Calculated properties

rhombohedral lutetium aluminum sulfide Lu3AlS6 [R3] was studied in PBEsol, for one domain at 0 K, where its absolute c-axis piezoelectric strain coefficient d_33 equals 2.9 pC/N.
Within r2SCAN, for one domain at 0 K, Mg2TaN3 [Cmc21] is found to have an absolute c-axis piezoelectric strain coefficient d_33 of 24.4 pC/N.
LiI [P63mc] was studied in r2SCAN, for one domain at 0 K, where its absolute c-axis piezoelectric strain coefficient d_33 equals 12.4 pC/N.
Within r2SCAN, for one domain at 0 K, rhombohedral Na4Nb3SbO12 [R3c] is found to have an absolute c-axis piezoelectric strain coefficient d_33 of 14.5 pC/N.